First-principles data

Pb2GeTe2Se (C2/c) by DFT (LDA) (remark: doubtful: it includes the strain energy of another functional's geometry) -> formation enthalpy -0.32 eV/atom